Calculated properties

At the LAK on r²SCAN geometries level, an O atom (bonded to 1 In, 1 Ga and 1 Zn at 1.85 to 2.09 Å) in a-InGaZnO4 cooled at a rate of 3 × 10¹² K/s (defect-free, quenched sample 4) (remark: such values missed their lab check; a learned potential made the glass) shows a ¹⁷O quadrupole coupling constant (C_Q) of 5.16 MHz.